Simulation summary

DFT (PBEsol) gives BaSrF2I2 in Imma (remark: doubtful: it includes the strain energy of another functional's geometry) a formation energy of -3.0 eV per atom.
r2SCAN+D3(BJ)-ATM predicts that HfSnGeSiO$_{8}$ in Imm2 has a formation energy of -2.5 eV per atom.
DFT (PBE) predicts that In7AlP2As6 in Pm has a formation energy of -0.3 eV per atom.
r2SCAN+D3(BJ) gives a sheet of Mg2SnBr6 in C2/m (1 layer) (remark: doubtful: it includes the strain energy of another functional's geometry) a formation energy of -1.5 eV per atom.